Computed values

## m-HfO2, Au_Hf center, charge 0, spin 1/2, about C1 symmetry, nucleus: O with 3 Hf at 2.06 to 2.16 Å and 1 O at 2.36 Å, 2.36 Å from the atom with the most spin
r2SCAN on HSE06 geometries results
remark: this charge is never the stable one
e²qQ/h for ¹⁷O: -2.79 MHz
Voronoi atomic spin population ρ: 0.201 electrons

## α-Al2O3 in R-3c, interstitial N, charge 0, spin 1/2, about C1 symmetry, nucleus: O with 4 Al at 1.83 to 2.08 Å, 2.35 Å from the atom with the most spin
r2SCAN on HSE06 geometries results
remark: the sign means little, as η is near 1
e²qQ/h for ¹⁷O: -2.08 MHz

## alpha-quartz SiO2 in P3221, C on Si's site next to interstitial Cu, charge 0, spin 1/2, about C2 symmetry, nucleus: O with 1 C at 1.28 Å and 1 Si at 1.67 Å, 2.82 Å from the atom with the most spin, mean of 2 alike
DFT-HSE06 results
remark: the sign means little, as η is near 1
e²qQ/h for ¹⁷O: -7.50 MHz
ηQ: 0.91

## Si2N2O in Cmc21, nearest-neighbor Va_Si–O_N pair, charge 0, spin 1/2, about C1 symmetry, nucleus: O with 2 Si at 1.63 Å, part of the defect, 3.92 Å from the atom with the most spin
r2SCAN on HSE06 geometries results
e²qQ/h for ¹⁷O: -4.70 MHz
Voronoi atomic spin population ρ: 0.000 electrons

## monoclinic ZrO2 in P21/c, O_i center, charge -1, spin 1/2, about C1 symmetry, nucleus: O with 3 Zr at 2.05 to 2.16 Å, 2.52 Å from the atom with the most spin
r2SCAN on HSE06 geometries results
remark: this charge is never the stable one; the sign means little, as η is near 1
e²qQ/h for ¹⁷O: 0.71 MHz

## InGaZnO4 in P2/m, nearest-neighbor N_O–Li_Zn pair, Ga and Zn ordered in rows, charge +3, spin 1/2, on the O site with 2 Ga and 2 Zn at a mean 1.99 Å, about C1 symmetry, nucleus: O with 1 N at 1.32 Å and 2 In at 2.22 to 2.46 Å, 1.32 Å from the atom with the most spin
r2SCAN on HSE06 geometries results
e²qQ/h for ¹⁷O: -10.9 MHz
Voronoi atomic spin population ρ: 0.192 electrons

## ZnO, Fe_Zn center, charge +1, spin 5/2, about C3v symmetry, nucleus: O with 1 Fe at 1.90 Å and 3 Zn at 2.03 Å, 1.9 Å from the atom with the most spin, mean of 4 alike
r2SCAN on HSE06 geometries results
e²qQ/h for ¹⁷O: -0.17 MHz
Voronoi atomic spin population ρ: 0.193 electrons

## hexagonal La2O3, nearest-neighbor H_i–H_i pair, charge -1, spin 1/2, about C2 symmetry, nucleus: O with 4 La at 2.30 to 2.43 Å and 2 H at 2.46 to 2.55 Å, 2.46 Å from the atom with the most spin, mean of 2 alike
r2SCAN on HSE06 geometries results
remark: this charge is never the stable one
e²qQ/h for ¹⁷O: 1.38 MHz
Voronoi atomic spin population ρ: 0.054 electrons

## β-Ga2O3, As_O center, charge +2, spin 1/2, on the O site with 3 Ga at a mean 1.91 Å, about C1 symmetry, nucleus: O with 3 Ga at 1.84 to 1.98 Å, 2.96 Å from the atom with the most spin
r2SCAN on HSE06 geometries results
remark: this charge is never the stable one
e²qQ/h for ¹⁷O: 5.43 MHz
Voronoi atomic spin population ρ: 0.068 electrons

## HfZrO4 in Pc, La on Zr's site, polar orthorhombic phase, Hf and Zr in alternate (001) planes, charge +2, spin 3/2, about C1 symmetry, nucleus: O with 2 Zr at 2.16 to 2.20 Å, 1 Hf at 2.25 Å and 1 O at 2.30 Å, with the most spin
r2SCAN on HSE06 geometries results
remark: a lower, rearranged state exists; the ground state is unsure; the defect's images may have set the spin's place
e²qQ/h for ¹⁷O: -8.05 MHz
Voronoi atomic spin population ρ: 0.559 electrons

## bixbyite In2O3 in Ia-3, Mn_In center, charge 0, spin 2, on the In site with 6 O at a mean 2.19 Å, about C2 symmetry, nucleus: O with 3 In at 2.10 to 2.18 Å and 1 Mn at 2.30 Å, 2.3 Å from the atom with the most spin, mean of 2 alike
r2SCAN on HSE06 geometries results
e²qQ/h for ¹⁷O: -1.55 MHz
Voronoi atomic spin population ρ: 0.064 electrons